{"formula": "InGaO₃", "sg": "R3̄", "xc": "r²SCAN", "phonon free energy F_ph(50 K) [meV atom⁻¹]": 65, "phonon free energy F_ph(100 K) [meV atom⁻¹]": 64, "phonon free energy F_ph(200 K) [meV atom⁻¹]": 56, "phonon free energy F_ph(298 K) [meV atom⁻¹]": 40, "phonon free energy F_ph(600 K) [meV atom⁻¹]": -44, "phonon free energy F_ph(1000 K) [meV atom⁻¹]": -212}
{"formula": "MgCN₂", "sg": "I4̄2d", "xc": "r²SCAN", "phonon free energy F_ph(50 K) [meV atom⁻¹]": 110, "phonon free energy F_ph(100 K) [meV atom⁻¹]": 109, "phonon free energy F_ph(200 K) [meV atom⁻¹]": 101, "phonon free energy F_ph(298 K) [meV atom⁻¹]": 87, "phonon free energy F_ph(600 K) [meV atom⁻¹]": 14, "phonon free energy F_ph(1000 K) [meV atom⁻¹]": -132}
{"formula": "CrMo2Se4S2", "sg": "Pc", "xc": "r²SCAN+rVV10", "phonon free energy F_ph(50 K) [meV atom⁻¹]": 41, "phonon free energy F_ph(100 K) [meV atom⁻¹]": 39, "phonon free energy F_ph(200 K) [meV atom⁻¹]": 25, "phonon free energy F_ph(298 K) [meV atom⁻¹]": 2, "phonon free energy F_ph(600 K) [meV atom⁻¹]": -111, "phonon free energy F_ph(1000 K) [meV atom⁻¹]": -319}
{"formula": "CaRhIn", "sg": "Pnma", "xc": "r²SCAN", "phonon free energy F_ph(50 K) [meV atom⁻¹]": 23, "phonon free energy F_ph(100 K) [meV atom⁻¹]": 18, "phonon free energy F_ph(200 K) [meV atom⁻¹]": -6, "phonon free energy F_ph(298 K) [meV atom⁻¹]": -41, "phonon free energy F_ph(600 K) [meV atom⁻¹]": -193, "phonon free energy F_ph(1000 K) [meV atom⁻¹]": -455}
{"formula": "Cs₅TlCl₆", "sg": "C2/m", "xc": "r²SCAN+rVV10", "phonon free energy F_ph(50 K) [meV atom⁻¹]": 12, "phonon free energy F_ph(100 K) [meV atom⁻¹]": 2, "phonon free energy F_ph(200 K) [meV atom⁻¹]": -35, "phonon free energy F_ph(298 K) [meV atom⁻¹]": -84, "phonon free energy F_ph(600 K) [meV atom⁻¹]": -279, "phonon free energy F_ph(1000 K) [meV atom⁻¹]": -597}
{"formula": "Te2SO7", "sg": "Pmn21", "xc": "r²SCAN+rVV10", "phonon free energy F_ph(50 K) [meV atom⁻¹]": 80, "phonon free energy F_ph(100 K) [meV atom⁻¹]": 77, "phonon free energy F_ph(200 K) [meV atom⁻¹]": 67, "phonon free energy F_ph(298 K) [meV atom⁻¹]": 50, "phonon free energy F_ph(600 K) [meV atom⁻¹]": -37, "phonon free energy F_ph(1000 K) [meV atom⁻¹]": -204}
{"formula": "zinc blende CdTe", "sg": "F4̄3m", "xc": "r²SCAN+rVV10", "phonon free energy F_ph(50 K) [meV atom⁻¹]": 17, "phonon free energy F_ph(100 K) [meV atom⁻¹]": 8, "phonon free energy F_ph(200 K) [meV atom⁻¹]": -24, "phonon free energy F_ph(298 K) [meV atom⁻¹]": -68, "phonon free energy F_ph(600 K) [meV atom⁻¹]": -247, "phonon free energy F_ph(1000 K) [meV atom⁻¹]": -545}
{"formula": "halite (NaCl)", "xc": "r²SCAN", "phonon free energy F_ph(50 K) [meV atom⁻¹]": 27, "phonon free energy F_ph(100 K) [meV atom⁻¹]": 23, "phonon free energy F_ph(200 K) [meV atom⁻¹]": 4, "phonon free energy F_ph(298 K) [meV atom⁻¹]": -28, "phonon free energy F_ph(600 K) [meV atom⁻¹]": -167, "phonon free energy F_ph(1000 K) [meV atom⁻¹]": -411}
{"formula": "BaSn₂", "sg": "P3̄m1", "xc": "r²SCAN", "phonon free energy F_ph(50 K) [meV atom⁻¹]": 16, "phonon free energy F_ph(100 K) [meV atom⁻¹]": 8, "phonon free energy F_ph(200 K) [meV atom⁻¹]": -24, "phonon free energy F_ph(298 K) [meV atom⁻¹]": -68, "phonon free energy F_ph(600 K) [meV atom⁻¹]": -246, "phonon free energy F_ph(1000 K) [meV atom⁻¹]": -542}
{"formula": "Sn3IrS8", "sg": "C2/m", "xc": "r²SCAN+rVV10", "phonon free energy F_ph(50 K) [meV atom⁻¹]": 40, "phonon free energy F_ph(100 K) [meV atom⁻¹]": 37, "phonon free energy F_ph(200 K) [meV atom⁻¹]": 22, "phonon free energy F_ph(298 K) [meV atom⁻¹]": -3, "phonon free energy F_ph(600 K) [meV atom⁻¹]": -121, "phonon free energy F_ph(1000 K) [meV atom⁻¹]": -336}
{"formula": "Lu2Se3", "sg": "Fddd", "xc": "r²SCAN+rVV10", "phonon free energy F_ph(50 K) [meV atom⁻¹]": 23, "phonon free energy F_ph(100 K) [meV atom⁻¹]": 18, "phonon free energy F_ph(200 K) [meV atom⁻¹]": -6, "phonon free energy F_ph(298 K) [meV atom⁻¹]": -42, "phonon free energy F_ph(600 K) [meV atom⁻¹]": -195, "phonon free energy F_ph(1000 K) [meV atom⁻¹]": -458}
{"formula": "Ti₂Pt₂AlSb", "sg": "I4̄2d", "xc": "r²SCAN", "phonon free energy F_ph(50 K) [meV atom⁻¹]": 36, "phonon free energy F_ph(100 K) [meV atom⁻¹]": 33, "phonon free energy F_ph(200 K) [meV atom⁻¹]": 17, "phonon free energy F_ph(298 K) [meV atom⁻¹]": -10, "phonon free energy F_ph(600 K) [meV atom⁻¹]": -133, "phonon free energy F_ph(1000 K) [meV atom⁻¹]": -355}